Calculated properties

formula & space group & functional & result \\
\hline
NdZnAsO & P4/nmm & r2SCAN meta-GGA & V/N 18.4 A^3/atom \\
BaCa$_2$Cl$_6$ & P$\bar{3}$1m & r2SCAN meta-GGA & modulus of rigidity 9 GPa; elastic modulus 25 GPa \\